We ran ωB97M-V//ωB97X-D3(BJ) on the reaction SiH(CH3)3(g) + Si2H6(g) → CH3Si(CH3)2SiH3(g) + SiH4(g) (remark: not checked against measurements) and found that its activation enthalpy at 298 K (from separated reactants, singlet path) is 264.5 kJ/mol.

When the hcp Ru(0001) / about 10 Å of melt-quenched W2N / hcp Ru(0001) junction (the lowest in energy of 3 small samples, listed from the bottom up, close-packed rows parallel) is calculated with LAK + Landauer transport (remark: the same calculation in r2SCAN missed its lab check on sharp joins of pure metals; a learned potential made the glass), the specific resistance is 3.11 fΩ m², the mean electron reflection probability is 84.1 % and the Landauer conductance per area is 0.2700 ×10¹⁵ S/m².

When a gain peak (mostly the O-H stretch of weakly hydrogen-bonded OH bonded to two Zr) in the infrared difference spectrum (after less before, reacting groups only, field normal to the surface, 20 cm-1 line width) of the step O-H* + HfCl4 → O-HfCl3* + HCl on hydroxyl-covered monoclinic ZrO2(-111) with 4.5 bridged OH groups per nm² (1.3 nm² cell) is calculated with r2SCAN+rVV10 (remark: not checked against measurements; the product may have lower forms), the infrared intensity gained (per cell, as that of one line of the same height) is 46 km/mol.

We ran ωB97M-V/SMD//B3LYP-D4 with no outer waters on [Co(NH3)2(H2O)4]³⁺(aq) (octahedral, singlet) and found that its intrinsic atomic orbital charge on Co is 1.44 e, its mean intrinsic atomic orbital charge per ammonia ligand is 0.36 e, its mean intrinsic atomic orbital charge per water ligand is 0.21 e and its intrinsic atomic orbital charge on the most positive H is 0.457 e.

When (La + Mo)-doped rutile TiO2 (8-f.u. cell, Ti sites substituted with 2 La and 1 Mo) (lowest arrangement found, stress-free, space group P1, the ideal rutile cell's axes a ≤ b) is calculated with PBEsol on r2SCAN+rVV10 geometries (remark: this method missed its lab check; the rutile cell is partly reconstructed), the optical permittivity along a is 5.15, the optical permittivity along b is 5.07 and the optical permittivity along c is 5.39.

When the gas-phase dissociative electron attachment e⁻ + AsMe2 → AsMe⁻ + CH3 is calculated with PBE0-D3(BJ)//ωB97X-D3(BJ) (remark: not checked against measurements), the thermochemical threshold energy at 0 K is 1.86 eV.

When the 12 O atoms (those within 4 Å of the defect) at an O vacancy (charge 0; the missing O was bonded to 1 Ga and 3 Zn; nearest metals Zn at 1.5 Å, Zn at 1.6 Å, Zn at 1.9 Å, Ga at 2.6 Å and Zn at 3.1 Å) in amorphous oxide with a metal composition of In:Ga:Zn = 1:3:6 is calculated with r2SCAN meta-GGA (remark: not checked against measurements; a learned potential made the glass; includes a lasting rearrangement of the glass), the mean initial-state O 1s binding-energy shift (relative to the same atoms without the defect) is -0.01 eV.

We ran DD-RSH-CAM on the Sn_{Cd} defect in hawleyite (cadmium sulfide) and found that its distance from the Sn atom to its nearest neighbour, S (charge +2) is 2.42 Å, its displacement of the Sn atom from the lattice site (charge +2) is 0.01 Å, its distance from the Sn atom to its nearest neighbour, S (charge +1) is 2.55 Å and its displacement of the Sn atom from the lattice site (charge +1) is 0.06 Å.

When the band of the up-and-down vibration of H bonded to three Mo (mixed with the in-plane vibration of H bonded to three Mo; one mode per cell) at the reacting site before the step Cl* + H* → HCl (earlier: HCl dissociates at a bond to H) on bare Mo(110) (1.1 nm² cell) is calculated with r2SCAN+rVV10 (remark: such values missed their lab check in r2SCAN+rVV10), the harmonic wavenumber is 1142 cm-1 and the harmonic wavenumber with D in place of H is 808 cm-1.

When polar orthorhombic (Pca21) Hf0.5Zr0.5O2 ((001) film at -1% biaxial strain, one quasi-random Hf16Zr16O64 cell, uniform polarization reversal through the tetragonal structure) is calculated with HSE06 on r2SCAN+rVV10 geometries, the calculated band gap (at the transition state) is 6.05 eV.

When S_{Si}–B_{Si} in silicon (charge +1, atom: S with 3 Si at 2.33 Å and 1 B at 3.00 Å, part of the defect) is calculated with HSE06 ΔSCF on r2SCAN geometries (remark: such values missed their lab check, which had only other elements; one k-point can split like atoms by about 0.3 eV; less sure, as charge may have moved towards the hole), the core-level S 2p binding-energy shift (relative to S on Si's site at charge 0) is 0.67 eV.

We ran HSE06 ΔSCF on r2SCAN+rVV10 geometries on a Ru atom (in a molecule with no bond to the surface; bonded to 10 C) of intact adsorbed RuCp2 on α-cristobalite SiO2(101) with 4.9 single silanols per nm² (coverage 0.61 per nm²) (remark: its lab check passed, but had no case like this; its calibration, in a metal, may not carry over; less sure for a transition metal in a compound) and found that its core-level Ru 3d5/2 binding energy (from the vacuum level of the adsorbate-free surface, calibrated to one measured line) is 285.94 eV.

When an interstitial Cl atom in the subsurface layers of the Ni/Si-terminated NiSi(111) slab (axes b < a < c, 1.3 Cl atoms/nm², most stable site 2.15 to 4.3 Å deep) is calculated with rev-vdW-DF2 (remark: a whole plane shifted sideways, so it may depend on the slab's size; metastable, as a structure with a displaced host atom lies over 1 eV lower), the vibrational frequency of Cl in the fixed host (lowest of three modes) is 127 cm⁻¹, the vibrational frequency of Cl in the fixed host (middle of three modes) is 216 cm⁻¹ and the vibrational frequency of Cl in the fixed host (highest of three modes) is 339 cm⁻¹.

We ran r2SCAN+rVV10 on a free-standing (111) slab of nonpolar orthorhombic (Pbcn) HfO2 with 4 cation layers (indexed on a 4.9 × 5.7 × 5.2 Å cell, bare) (remark: this method missed its lab check; it may have no barrier to the lower form; only metastable) and found that its change from the bulk in the spacing between cation layers 1 and 2 (counted from the surface, mean of both faces) is -0.3 % and its change from the bulk in the spacing between cation layers 2 and 3 (counted from the surface, mean of both faces) is 0.3 %.

When the Mo_{Al} defect in aluminum arsenide (charge +1, 2 unpaired electrons, no free-carrier scattering, 1e20 defects/cm³, 300 K, relaxation-time approximation) is calculated with r2SCAN + T-matrix and Boltzmann transport (remark: this method missed its lab check on dopants that give free carriers; the defect's scattering is probably a little low; leaves out scattering by the defect's spin or reorientation), the phonon frequency (below which 50% of the heat is carried) is 1.7 THz and the phonon mean free path (below which 50% of the heat is carried) is 230 nm.

When the reaction CHCHCHCHC* → CHCCHCHC* + H* on Al-terminated θ-CuAl2(001) is calculated with optB88-vdW//rev-vdW-DF2 (remark: not checked against measurements), the reaction energy (each species adsorbed separately) is -0.16 eV.

When the As_{O} defect in bixbyite indium oxide is calculated with r2SCAN meta-GGA, the unpaired electrons (charge +5) is 0.0, the unpaired electrons (charge +4) is 1, the unpaired electrons (charge +3) is 0.0, the unpaired electrons (charge +1) is 0.0 and the local moment on the As atom (charge +4, in its PAW sphere) is 0.31 μB.

When Cu on Si's site in 4H-SiC (space group P63mc) (4H polytype, charge +1, spin 1, on the hexagonal site of Si, about C1 symmetry) is calculated with r2SCAN on HSE06 geometries, the net spin on all the C atoms is 1.44 electrons, the net spin on all the Cu atoms is 0.45 electrons and the net spin on all the Si atoms is 0.11 electrons.

We ran r2SCAN+rVV10 on rev-vdW-DF2 geometries on an ordered monolayer of the alkyne C20H38 (R-C≡CH → RCC* + ½ H2, R = octadecyl) on bare Cu(100) (5.26 molecules per nm², 2 per cell) (remark: this kind of calculation missed its lab check; such changes were mostly too negative) and found that its change in work function on coating is -2.07 eV.

When the gas-phase reaction Si(CH3)3(N(CH3)2) + SiCl(OSiH3)3 → SiCl(CH3)3 + Si(OSiH3)3(N(CH3)2) (second reactant: a molecular model of a chloride; surface modeled: silica) is calculated with r2SCAN-D4//ωB97X-D3(BJ) (remark: not checked against measurements), the reaction enthalpy at 298 K is -30.5 kJ/mol.

We ran HSE06 on r2SCAN geometries on an O atom (bonded to 3 In; 2.51 Å from the defect) at an O vacancy (charge +2; the missing O was bonded to 4 In; nearest metals In at 2.3 Å, In at 2.3 Å, In at 2.6 Å, In at 2.6 Å and In at 3.3 Å) in amorphous oxide with a metal composition of In:Ga:Zn = 4:2:3 (remark: such values missed their lab check; a learned potential made the glass) and found that its quadrupole coupling C_Q of ¹⁷O is 6.60 MHz.

When the gas-phase dissociative electron attachment e⁻ + RuCpH → RuH + Cp⁻ is calculated with B2GP-PLYP-D3(BJ)//ωB97X-D3(BJ) (remark: not checked against measurements), the thermochemical threshold energy at 0 K is 2.24 eV.

When a P atom (bonded to 3 H, and to Al of the surface) of intact adsorbed PH3 on non-crystalline Al2O3 carrying 7.2 OH per nm² of surface (coverage 0.90 per nm²) is calculated with r2SCAN+rVV10 (remark: one small patch, and a learned potential made the glass; the surface is metastable, as it has a lower form), the bond length P-H is 1.41 Å, the bond length P-Al (to the surface) is 2.64 Å and the height above the adsorbate-free surface's top heavy atom is 0.4 Å.

When the intermediate in the aqueous cleavage of the Si-O bond of Si(OH)3-OSi(OH)3 (a cluster model of SiO2) by H2F3⁻ (3 further explicit waters, etchant at 1 mol/L, associative path; at this point: adduct) is calculated with ωB97M-V/SMD//B3LYP-D4, the Si-O Wiberg bond order (bond to the leaving group) is 0.53, the intrinsic atomic orbital charge on the central Si is 1.91 e, the intrinsic atomic orbital charge on the leaving O is -1.02 e and the Si-F Wiberg bond order (new bond) is 0.48.

We ran LC-ωPBE-D3(BJ)/SMD//B3LYP-D4 on the wet chemical oxidation of the Si-Si bond in silicon (cluster model SiF3-SiH3) by aqueous HO2⁻ (3 further explicit waters, etchant at 1 mol/L, multistep oxidation) (remark: this method missed its lab check; the change with temperature is unreliable) and found that its log10 of the Eyring rate per bond in s⁻¹ (80 °C, 1 mol/L of etchant) is 2.5.

When the As_{Al} defect in aluminum nitride is calculated with r2SCAN with HSE06 band edges, the zero phonon line (hole capture at charge 0) is 3.09 eV, the relaxation energy (hole capture at charge 0) is 1.25 eV, the mean phonon energy (hole capture at charge 0) is 57 meV, the lower bound on the Huang Rhys factor (hole capture at charge 0) is 22.0, the classical barrier to nonradiative capture (hole capture at charge 0) is 0.68 eV and the emission width at 300 K (hole capture at charge 0) is 0.70 eV.

We ran scalar-relativistic r2SCAN on the Al + Kr system (two neutral atoms in free space) (lowest electronic state found, spin-unrestricted) and found that its net number of unpaired spins (0.5 Å apart) is 3, its net number of unpaired spins (0.6 Å apart) is 3, its net number of unpaired spins (0.7 Å apart) is 1, its net number of unpaired spins (0.8 Å apart) is 1, its net number of unpaired spins (0.9 Å apart) is 1 and its net number of unpaired spins (1 Å apart) is 1.

When the reactant complex of the gas-phase reaction Ru(chd)(CO)2 + Si(OH)(OSiH3)3 → RuH(OSi(OSiH3)3)(chd)(CO)2 (singlet; second reactant: a molecular model of a lone silanol; surface modeled: silica; chd: 1,3-cyclohexadiene) is calculated with ωB97X-D3(BJ), the entropy at 298 K and 1 bar relative to the separated reactants is -227.4 J/(mol K), the Ru-Si distance (additional bond between the two reactants) is 2.40 Å, the Ru-Si Mayer bond order (additional bond between the two reactants) is 0.75, the Ru-H distance (additional bond between the two reactants) is 1.63 Å, the Ru-H Mayer bond order (additional bond between the two reactants) is 0.57 and the total Hirshfeld charge on the first reactant's atoms is 0.19 e.

When an isolated pair of neutral Be and Mg atoms (lowest electronic state found, relative to the separate atoms) is calculated with scalar-relativistic ωB97M-V (remark: not checked against measurements), the interaction energy (0.25 Å apart) is 783.8 eV, the interaction energy (0.3 Å apart) is 560.5 eV, the interaction energy (0.35 Å apart) is 415.0 eV, the interaction energy (0.4 Å apart) is 308.8 eV, the interaction energy (0.45 Å apart) is 231.0 eV and the interaction energy (0.5 Å apart) is 174.2 eV.

We ran r2SCAN on r2SCAN+rVV10 geometries on a C atom (in C2H5; bonded to 2 H and C, and to 2 Ru of the surface) of the adsorbed product of the step ZnEt2 → ZnEt* + Et* on Ru(0001) with one hcp-bound O atom per four top-layer Ru atoms (2×2 periodicity) (coverage 0.99 per nm²) (remark: the product may have lower forms) and found that its Bader charge of C (ground state) is -0.22 e, its Bader charge of C (with the core hole, counting its charge) is -1.11 e and its adsorbate's gain of Bader electrons with the core hole (which overstates the charge transfer) is 0.73.

We ran r2SCAN meta-GGA on diffusion of the Si vacancy along the coincidence interface of Si-terminated CoSi2(111) with N-terminated WC-type TaN(0001) (matched at 7:12 surface cells, rotated by 10.9°, TaN strained by -2.2% and -2.2%) (remark: this method missed its lab check; an idealized interface; a lower structure may exist; the clean interface may be only metastable) and found that its segregation energy from the same defect in bulk CoSi2 (negative if bound) is -1.40 eV.

We ran RPBE-D3//r2SCAN+rVV10 on SiCl4 adsorbed on a-Si2N2O (1.7 NH2 nm⁻², 3.4 OH nm⁻², 3.4 NH nm⁻²) (coverage 0.85 per nm², intact) (remark: not checked against measurements; one small patch, and a learned potential made the glass; the surface is metastable, as it has a lower form) and found that its adsorption energy (negative if bound) is -0.42 eV.